First-principles data

1. amorphous InGaZnO4 (cooled at 3 K/ps), Ga atom (bonded to 4 O; 3.92 Å from the defect) at an O vacancy (charge 0; the missing O was bonded to 1 In, 1 Ga and 1 Zn; nearest metals In at 1.7 Å, Zn at 2.0 Å, Ga at 2.1 Å, Zn at 2.8 Å and Ga at 3.1 Å): LAK on r2SCAN geometries (remark: such values missed their lab check; a learned potential made the glass; it may ionize in a larger cell) C_Q(⁷¹Ga) -17.1 MHz